Computed values

According to r2SCAN+rVV10, Sr4P in Fdd2 has a field gradient Vzz (P) of -0.90 ×10²¹ V/m² and a field gradient's asymmetry (P) of 0.45. At the r²SCAN level, IrCo₂Zr₅ in I4/mcm shows a field gradient Vzz (Ir) of -6.90 ×10²¹ V/m² and a field gradient's asymmetry (Ir) of 0.00. According to r²SCAN, AuRu₂Sc₈ in Imm2 has a field gradient Vzz (Au) of -11.0 ×10²¹ V/m² and a field gradient's asymmetry (Au) of 0.17. At the r²SCAN level, Ga₄Zn₃PtLa₂ in P-4m2 shows a field gradient Vzz (Pt) of -8.55 ×10²¹ V/m² and a field gradient's asymmetry (Pt) of 0.00.